Calculated properties

bare Mo(110) versus amorphous SiO2 with 4.1 OH per nm², initial uptake of tricarbonyl(cycloheptatriene)molybdenum after the inhibitor butylphosphonic acid (100 Pa; a full layer wherever it stays), precursor at 10 Pa by transition-state theory on optB88-vdW//r2SCAN+rVV10 (no better than guessing on published processes) (remark: r2SCAN+rVV10 missed its lab check on sticking probabilities; first steps on ideal surfaces, not a film's selectivity; one patch of a glass that a learned potential made; the slab has a lower form; this approach missed its lab check on selectivity; uptake on Mo(110) is rough; uptake on SiO2 is rough) -> log10 of the uptake selectivity for Mo(110) over SiO$_{2}$ (ratio of rates) at 150 °C -52.4, log10 of the uptake selectivity for Mo(110) over SiO$_{2}$ (ratio of rates) at 250 °C -43.3